Calculated properties

We ran DFT-HSE06 on an added O atom (bonded to 1 H at 0.96 Å and 1 Si at 1.66 Å with an angle of 117°; 0.8 Å into the amorphous SiO2 from the Si0.75Ge0.25/SiO2 interface at the channel's lower face) at a Si dangling bond (backed by two Ge and one Si) with added OH (charge 0; 0.3 Å into the amorphous SiO2 from the Si0.75Ge0.25/SiO2 interface at the channel's lower face) in a stack of HfO$_2$/SiO$_2$ gate stack on Si$_{0.75}$Ge$_{0.25}$(001) biaxially strained to Si (remark: one small model of the interface; the alloy is an ordered stand-in) and found that its O IAO charge (ground state) is -0.80 e.

We ran DFT-HSE06 on an O atom (bonded to 1 Si at 1.66 Å; 2.6 Å from the defect's centre; 1.8 Å into the amorphous SiO2 from the interface at the N face (000-1) of Al0.25Ga0.75N) at an N dangling bond (backed by three Ga) with added H (charge +1; spin moment 1 μB; 0.4 Å into the Al0.25Ga0.75N from the interface at the N face (000-1) of Al0.25Ga0.75N) in a stack of SiO2 on the polar faces of Al0.25Ga0.75N (remark: one small model of the interface; its carriers may lie in a trap of the stack's own) and found that its O IAO charge (ground state) is -0.55 e.